Mo1 Se1 Te1, ultrathin sheet, both in-plane lattice constants changed by +2.4%; r2SCAN; strain energy: 14.70 meV atom⁻¹; mean in-plane 2D stress (positive = tensile): 2.755 N/m
L12 trinickel aluminide, uniaxial strain ε = +1.6% along [001]; MEAM (force field); strain energy: 1.406 meV atom⁻¹; axial stress under uniaxial loading (tensile positive): 2.499 GPa
hexagonal SnC (tin carbide) (P6₃mc, hexagonal), uniaxial strain ε = -0.8% along [11̄00]; PBE; strain energy: 0.765 meV atom⁻¹; axial stress under uniaxial loading (tensile positive): -1.782 GPa
NaLiTa2O6 (R3), +3% uniaxial strain along [1-100]; PBEsol; strain energy: 5.660 meV atom⁻¹; axial stress under uniaxial loading (tensile positive): 5.504 GPa